DFT results

compound, symmetry, functional, result
K2FeP2S6, "P21/c, no. 14", r2SCAN, electron density-of-states effective mass 12 m_0; conduction-band effective DOS at 300 K 1e+21 cm^-3; energy separation to the next conduction band of the same spin 0.00 eV; hole density-of-states effective mass 21 m_0; N_v at 300 K 2.5e+21 cm^-3; E(VB) − E(VB−1) in the spin channel of the valence-band maximum 0.00 eV
Sr5Cu2N4, "P4/ncc, no. 130", r2SCAN, electron density-of-states effective mass 0.66 m_0; conduction-band effective DOS at 300 K 1.3e+19 cm^-3; CB1–CB2 separation 0.22 eV; m_h* 12 m_0; hole density-of-states effective mass 19 m_0; N_v at 300 K 2.1e+21 cm^-3
C7H8BrCuNO, "P-1, no. 2", r2SCAN+rVV10, electron density-of-states effective mass 19 m_0; conduction-band effective DOS at 300 K 2e+21 cm^-3; energy separation to the next conduction band of the same spin 0.01 eV; m_h* 29 m_0; hole density-of-states effective mass 11 m_0; N_v at 300 K 8.8e+20 cm^-3
NaCeMoO4, "Imma, no. 74", r2SCAN+U, electron density-of-states effective mass 26 m_0; conduction-band effective DOS at 300 K 3.4e+21 cm^-3; energy separation to the next conduction band of the same spin 0.00 eV; m_h* 5.9 m_0; hole density-of-states effective mass 5.6 m_0; N_v at 300 K 3.3e+20 cm^-3
UZr2F11, "Ibam, no. 72", r2SCAN+U, electron density-of-states effective mass 5.2 m_0; conduction-band effective DOS at 300 K 3e+20 cm^-3; energy separation to the next conduction band of the same spin 0.07 eV; hole density-of-states effective mass 41 m_0; N_v at 300 K 6.5e+21 cm^-3; E(VB) − E(VB−1) in the spin channel of the valence-band maximum 0.00 eV
Zn3BeO4, "I-42m, no. 121", r2SCAN, electron density-of-states effective mass 0.29 m_0; conduction-band effective DOS at 300 K 3.9e+18 cm^-3; CB1–CB2 separation 3.90 eV; m_h* 1.7 m_0; hole density-of-states effective mass 3.1 m_0; N_v at 300 K 1.4e+20 cm^-3
Pb2Np3S8, C2/m, r2SCAN+rVV10, electron density-of-states effective mass 11 m_0; conduction-band effective DOS at 300 K 8.8e+20 cm^-3; energy separation to the next conduction band of the same spin 0.00 eV; m_h* 2.8 m_0; hole density-of-states effective mass 3.4 m_0; N_v at 300 K 1.6e+20 cm^-3
CsHoIn2Br6, "R3, no. 146", r2SCAN+rVV10, electron density-of-states effective mass 3.3 m_0; conduction-band effective DOS at 300 K 1.5e+20 cm^-3; CB1–CB2 separation 0.23 eV; m_h* 2.2 m_0; hole density-of-states effective mass 2.0 m_0; N_v at 300 K 7.4e+19 cm^-3
Mg2ZnN2, "I4/mmm, no. 139", r2SCAN, electron density-of-states effective mass 1.1 m_0; conduction-band effective DOS at 300 K 3.1e+19 cm^-3; CB1–CB2 separation 3.84 eV; m_h* 0.96 m_0; hole density-of-states effective mass 5.3 m_0; N_v at 300 K 3.1e+20 cm^-3
caesium hydrogen sulphate, "P21/m, no. 11", r2SCAN, electron density-of-states effective mass 0.49 m_0; conduction-band effective DOS at 300 K 8.6e+18 cm^-3; CB1–CB2 separation 1.30 eV; m_h* 27 m_0; hole density-of-states effective mass 17 m_0; N_v at 300 K 1.8e+21 cm^-3
Rb3CeY2O6, "C2/m, no. 12", r2SCAN+U, electron density-of-states effective mass 0.85 m_0; conduction-band effective DOS at 300 K 2e+19 cm^-3; energy separation to the next conduction band of the same spin 0.81 eV; E_CBM(opposite spin) − E_CBM 0.06 eV; hole density-of-states effective mass 23 m_0; N_v at 300 K 2.8e+21 cm^-3
Cs2Bi2SnS6, "C2/m, no. 12", r2SCAN+rVV10, electron density-of-states effective mass 1.4 m_0; conduction-band effective DOS at 300 K 4.2e+19 cm^-3; CB1–CB2 separation 1.18 eV; m_h* 0.85 m_0; hole density-of-states effective mass 3.2 m_0; N_v at 300 K 1.5e+20 cm^-3
K3Ce2TmS6, "C2/m, no. 12", r2SCAN+rVV10, electron density-of-states effective mass 2.7 m_0; conduction-band effective DOS at 300 K 1.1e+20 cm^-3; energy separation to the next conduction band of the same spin 0.00 eV; hole density-of-states effective mass 19 m_0; N_v at 300 K 2.1e+21 cm^-3; E(VB) − E(VB−1) in the spin channel of the valence-band maximum 0.00 eV
CsZn2PuBr8, "R-3, no. 148", r2SCAN+rVV10, electron density-of-states effective mass 16 m_0; conduction-band effective DOS at 300 K 1.6e+21 cm^-3; energy separation to the next conduction band of the same spin 0.00 eV; E_CBM(opposite spin) − E_CBM 1.64 eV; hole density-of-states effective mass 16 m_0; N_v at 300 K 1.7e+21 cm^-3
TlLaTiO4, P4/nmm, r2SCAN+rVV10, electron density-of-states effective mass 2.3 m_0; conduction-band effective DOS at 300 K 8.8e+19 cm^-3; CB1–CB2 separation 0.00 eV; m_h* 1.1 m_0; hole density-of-states effective mass 3.3 m_0; N_v at 300 K 1.5e+20 cm^-3
Cs2KScSb2, Ibam, r2SCAN+rVV10, electron density-of-states effective mass 6.7 m_0; conduction-band effective DOS at 300 K 4.4e+20 cm^-3; CB1–CB2 separation 0.00 eV; m_h* 1.0 m_0; hole density-of-states effective mass 2.4 m_0; N_v at 300 K 9.4e+19 cm^-3